[r²SCAN] GdRh6InB2 (space group Fm-3m): largest atomic magnetic moment = 7.05 Bohr magnetons, saturation magnetization = 0.48 T, spin polarization ratio at the Fermi energy (absolute value) = 5 %, energy gain of the FM state over the most stable alternative spin configuration = 16 meV per magnetic atom
[HSE] PdPtTe4 (space group P-3m1): calculated band gap = 0.00 eV
[r²SCAN] BaPdTiS3 (space group Cmcm): E_form = -1.49 eV per atom
[r²SCAN+U] La2MgCoO6 (space group P21/c): V/N = 12.0 Å3/atom
[r²SCAN] ScPd2Hg (space group Fm-3m): density = 10.97 g cm⁻³, cohesive energy per atom = 3.86 eV per atom, electronic DOS g(E_F) = 0.58 per eV per atom
[r²SCAN] Sr2ErRh2 (space group Immm): E_form = -0.43 eV per atom
[r²SCAN] Ra9Pr4W11O48 (space group P-4): E_form = -2.90 eV per atom
[r²SCAN+rVV10] HPOF2 (space group Pnma): density = 2.36 g cm⁻³, formation energy with respect to competing phases = 37 meV/atom, cohesive energy per atom = 4.10 eV per atom
[HSE] CaThN2 (space group I41/amd): calculated minimum direct band gap = 1.91 eV
[r²SCAN+U] SrCoO2 (space group Cmcm): net magnetic moment μ = 0.00 μ_B/atom
[r²SCAN] PdSc2O2S2 (space group C2/m): V/N = 14.8 Å3/atom
[r²SCAN] Tl2MgO4 (space group Imma): density = 8.60 g cm⁻³, formation energy with respect to competing phases = 33 meV/atom, cohesive energy per atom = 3.84 eV per atom